At the RPBE//rev-vdW-DF2 level, the reaction Mo(PhEt)2(g) + 1/4 (CH3)3CNH2(g) → Mo(s) + 11/2 CH3CCH(g) + 1/4 CH3CN(g) (PhEt: ethylbenzene) (remark: this method missed its lab check, putting depositions too far uphill) shows an electronic energy change of the reaction, ΔE of 8.56 eV, a reaction free energy ΔG(T = 200 °C, pi = 1 bar for each gas) of 3.83 eV, a reaction free energy ΔG(T = 300 °C, pi = 1 bar for each gas) of 2.95 eV and a reaction free energy ΔG(T = 400 °C, pi = 1 bar for each gas) of 2.08 eV.
According to r2SCAN+rVV10//rev-vdW-DF2, the reaction Ru(cymene)(chd)(g) + CH3OH(g) + 33/2 O2(g) → Ru(s) + 17 CO2(g) + 13 H2(g) (chd: 1,3-cyclohexadiene, cymene: p-cymene) (remark: this method missed its lab check, putting depositions too far uphill) has an electronic energy change of the reaction, ΔE of -61.60 eV, a reaction free energy ΔG(T = 200 °C, pi = 1 bar for each gas) of -69.84 eV, a reaction free energy ΔG(T = 300 °C, pi = 1 bar for each gas) of -71.14 eV and a reaction free energy ΔG(T = 400 °C, pi = 1 bar for each gas) of -72.49 eV.
At the RPBE//rev-vdW-DF2 level, the reaction 1/2 [RhCl(CO)2]2(g) + 1/4 N2H4(g) → Rh(s) + 2 CO(g) + 1/4 N2(g) + HCl(g) (remark: this method missed its lab check, putting depositions too far uphill) shows an electronic energy change of the reaction, ΔE of 1.56 eV, a reaction free energy ΔG(T = 200 °C, pi = 1 bar for each gas) of -0.32 eV, a reaction free energy ΔG(T = 300 °C, pi = 1 bar for each gas) of -0.66 eV and a reaction free energy ΔG(T = 400 °C, pi = 1 bar for each gas) of -1.00 eV.